| crystal | case | theory | remark | solution energy (relative to the free gas, negative if bound) [eV] | zero-point energy (ZPE) contribution to the energy of solution [eV] |
|---|---|---|---|---|---|
| GeS2 (amorphous) | one Ar atom, at one cell's lowest site, centred 3.58 Å from the nearest atom of the undisturbed glass, closest contact Ar to S 3.61 Å | r²SCAN+rVV10 | not checked against measurements; a learned potential made the glass | -0.24 | 0.01 |